Simulation summary

intermetallic Ti4Ru3Pt (No. 47)
functional: DFT-r2SCAN
real part ε1 of the complex permittivity for 633 nm light: 14
imaginary part of the dielectric function at 633 nm: 26

intermetallic Mg3Ag12Ga (No. 123)
functional: DFT-r2SCAN
real part ε1 of the complex permittivity for 633 nm light: -15
imaginary part of the dielectric function at 633 nm: 3.7

scandium molybdenum boride (ScMoB3) (No. 63)
functional: DFT-r2SCAN
real part ε1 of the complex permittivity for 633 nm light: 0.82
imaginary part of the dielectric function at 633 nm: 21

lithium protactinium cobalt hydride (Li2PaCoH8) (No. 10)
functional: DFT-r2SCAN
real part ε1 of the complex permittivity for 633 nm light: 2.8
imaginary part of the dielectric function at 633 nm: 1.7